SG4 run on Ir2Rh2Cu [Cm, No. 8] finished: V/N = 13 Å³ per atom
DFT-PBEsol run on In2GaP3 [P3m1] finished: V/N = 24 Å³ per atom
DFT (r2SCAN) run on SiO2 [P21/c, No. 14], +0.75% equibiaxial strain in (100) finished: static εr = 4 [lab value: unstrained SiO2 (amorphous, fused quartz): static permittivity = 3.9 (at 1 MHz)]
optB86b-vdW run on SnBi2Se2Te2 [R3m, No. 160], +1.6% equibiaxial strain in (0001) finished: total energy per atom referenced to zero strain = 3.140 meV atom⁻¹, average in-plane stress (tensile positive) = 1.023 GPa
HSE06+D3(BJ) run on Se4O9 [R-3, No. 148], -2% equibiaxial strain in (0001) finished: V/N = 12 Å³ per atom
DFT (r2SCAN) run on IrPS [P213, No. 198], uniaxially strained by +3.6% along [001] finished: total energy per atom referenced to zero strain = 24.61 meV atom⁻¹, applied uniaxial stress (σ > 0 for tension) = 13.91 GPa
PET-OMAD-S (machine-learned potential) run on TaAl2 [P4/nmm, No. 129] finished: V/N = 17 Å³ per atom
rVV10 run on NiAsS4 [C2/m] finished: V/N = 19 Å³ per atom
DFT-PBEsol run on HfSiC2 [P63mc, No. 186] (remark: without LO-TO splitting) finished: highest Γ-point phonon frequency = 838 cm⁻¹
hybrid DFT (HSE06) run on MgAgZn [Imma, No. 74] finished: formation energy per atom = -0.2 eV/atom
DFT-PBEsol run on VW2 [P-3m1, No. 164] finished: V/N = 15 Å³ per atom
DFT-PBEsol run on Li2BaSe2 [P-3m1, No. 164] finished: lowest q = 0 optical phonon frequency ν_opt (minus sign if imaginary) = 95.38 cm⁻¹, ⟨ε∞⟩ = 5.098, zero-frequency electronic refractive index (directional average) = 2.258, ne − no = -0.005